First-principles data

bare Co(0001) surface, MoCl5 adsorbed on a full inhibitor layer of bis(dimethylamino)dimethylsilane (bound by SiMe2(NMe2)2 → SiC6H17N2* + ½ H2; 0.7 per nm²), 1.47 nm² cell by optB88-vdW//r2SCAN+rVV10 (remark: not checked against measurements; its electronic state is in doubt; the inhibitors move aside, over an unknown barrier) => molecular adsorption energy (negative if bound) -4.13 eV
aminated monoclinic HfO2(001), with 3.8 bridging NH2 and 3.8 bridging OH per nm², butanethiol adsorbed, 1.06 nm² cell by HSE06-D3(BJ)//r2SCAN+rVV10 (remark: not checked against measurements; the slab has a lower form) => molecular adsorption energy (negative if bound) -0.96 eV
H/Si(100)-(2×1) at one H per dimer atom, trichloro(cyclopentadienyl)hafnium adsorbed, 1.18 nm² cell by HSE06-D3(BJ)//r2SCAN+rVV10 (remark: not checked against measurements) => molecular adsorption energy (negative if bound) -0.67 eV
bare W(110) surface, (cyclopentadienyl)tris(dimethylamido)hafnium adsorbed on a full inhibitor layer of butyl(dimethylamino)dimethylsilane (bound by SiMe2(nBu)(NMe2) → SiC8H20N* + ½ H2; 2.0 per nm²), less one molecule per cell,, 1.48 nm² cell by r2SCAN+rVV10 (remark: not checked against measurements; it binds more strongly between the inhibitors) => molecular adsorption energy (negative if bound) -0.98 eV
amorphous Al₂O₃ with 7.2×10¹⁴ OH/cm², isopropoxodimethylaluminium adsorbed on a full inhibitor layer of aniline (bound by aniline + OH* → C6H6N* + H2O; 4.5 per nm²), 1.11 nm² cell by rev-vdW-DF2//r2SCAN+rVV10 (remark: not checked against measurements; one patch of a glass that a learned potential made; the slab has a lower form) => molecular adsorption energy (negative if bound) -0.46 eV
a-Si₃N₄ with 4.3 NH₂/nm² and 4.3 NH/nm², SiCl4 adsorbed, 1.16 nm² cell by HSE06-D3(BJ)//r2SCAN+rVV10 (remark: not checked against measurements; includes a surface proton's move; one patch of a glass that a learned potential made; the slab has a lower form) => molecular adsorption energy (negative if bound) -1.34 eV
model SiOCH: methylated a-SiO₂, 2.8 Si-CH₃ nm⁻², 1.4 OH nm⁻², tris(acetylacetonato)ruthenium adsorbed on a full inhibitor layer of (dimethylamino)trimethylsilane (bound by SiMe3(NMe2) + H* → SiC3H9* + C2H7N; 0.7 per nm²), 1.45 nm² cell by HSE06-D3(BJ)//r2SCAN+rVV10 (remark: not checked against measurements; crowded by its periodic images; one patch of a glass that a learned potential made; the slab may have a lower form) => molecular adsorption energy (negative if bound) -1.25 eV
amorphous TiO₂ with 4.1×10¹⁴ OH/cm², H2O adsorbed on a full inhibitor layer of acetic acid (bound by AcOH + OH* → C2H3O2* + H2O; 4.1 per nm²), 1.46 nm² cell by rev-vdW-DF2//r2SCAN+rVV10 (remark: r2SCAN+rVV10 missed its lab check on layers' densities and losses; includes a rearrangement of the surface; one patch of a glass that a learned potential made) => molecular adsorption energy (negative if bound) -0.67 eV
bare Cu(111), (cyclopentadienyl)tris(dimethylamido)hafnium adsorbed on a full inhibitor layer of ethanol (bound by EtOH → C2H5O* + ½ H2; 4.7 per nm²), less one molecule per cell,, 1.48 nm² cell by optB88-vdW//r2SCAN+rVV10 (remark: not checked against measurements; the inhibitors move aside, over an unknown barrier) => molecular adsorption energy (negative if bound) -1.03 eV
bare Ru(0001) surface, bis(cyclopentadienyl)dimethylhafnium adsorbed on a full inhibitor layer of pyridine (bound by pyridine → pyridine*; 2.5 per nm²), 1.57 nm² cell by rev-vdW-DF2//r2SCAN+rVV10 (remark: not checked against measurements) => molecular adsorption energy (negative if bound) -0.67 eV
bare Mo(110), TiCl4 adsorbed, 1.12 nm² cell by rev-vdW-DF2//r2SCAN+rVV10 (remark: this method missed its lab check on desorption; the adsorbed molecule has a nearly broken bond) => molecular adsorption energy (negative if bound) -3.62 eV
bare C54-TiSi₂(001) slab, tetrakis(ethylmethylamido)hafnium adsorbed, 1.57 nm² cell by r2SCAN+rVV10 (remark: not checked against measurements; includes a rearrangement of the surface; the slab has a lower form) => molecular adsorption energy (negative if bound) -3.25 eV
TiN(100) (clean surface), bis(ethylcyclopentadienyl)ruthenium adsorbed on a full inhibitor layer of 1,3-dimethylimidazol-2-ylidene (bound by IMe → C5H7N2* + ½ H2; 3.4 per nm²), 1.78 nm² cell by rev-vdW-DF2//r2SCAN+rVV10 (remark: not checked against measurements; its electronic state is in doubt) => molecular adsorption energy (negative if bound) -0.68 eV
amorphous InGaZnO₄ with 6.9×10¹⁴ OH/cm², tetrakis(dimethylamido)hafnium adsorbed on a full inhibitor layer of aniline (bound by aniline + OH* → C6H6N* + H2O; 4.3 per nm²), less one molecule per cell,, 1.16 nm² cell by rev-vdW-DF2//r2SCAN+rVV10 (remark: not checked against measurements; one patch of a glass that a learned potential made; the slab has a lower form) => molecular adsorption energy (negative if bound) -0.81 eV
Si₀.₅Ge₀.₅(100)-(2×1):Cl (1 Cl per dimer atom), SiH4 adsorbed, 1.22 nm² cell by optB88-vdW//r2SCAN+rVV10 (remark: not checked against measurements; one random arrangement of the alloy) => molecular adsorption energy (negative if bound) -0.19 eV
amorphous WO3 with 4.1 OH per nm² (a model of tungsten's native oxide), MoO2Cl2 adsorbed on a full inhibitor layer of (dimethylamino)trimethylsilane (bound by SiMe3(NMe2) + H* → SiC3H9* + C2H7N; 2.7 per nm²), less one molecule per cell,, 1.46 nm² cell by ωB97M-V//r2SCAN+rVV10 (remark: not checked against measurements; one patch of a glass that a learned potential made) => molecular adsorption energy (negative if bound) -0.81 eV
amorphous MoO₃ with 4.1 OH/nm² (model of the native oxide on Mo), tetrakis(dimethylamido)hafnium adsorbed on a full inhibitor layer of aniline (bound by aniline + OH* → C6H6N* + H2O; 2.7 per nm²), less one molecule per cell,, 1.46 nm² cell by r2SCAN+rVV10 (remark: not checked against measurements; one patch of a glass that a learned potential made) => molecular adsorption energy (negative if bound) -1.86 eV